Simulation summary

trivalent Si center back-bonded to two Si atoms and one O atom near the Si(001)/HfO₂ interface (0.6 Å into the Si from interface 2, the lower (001) face of Si against HfO2, total charge 0, reaction: among the atoms of Si• + HF, a step that breaks Hf-F and O-Hf and forms Si-F) was studied in HSE06 + transition-state theory with a kT/h prefactor (remark: one path at one site in one model; a more direct path may be much lower; the reactants have a lower arrangement; not checked against measurements), where its log10 of the forward rate in s⁻¹ at 125 °C equals 6.7 and its log10 of the forward rate in s⁻¹ at 400 °C equals 9.5.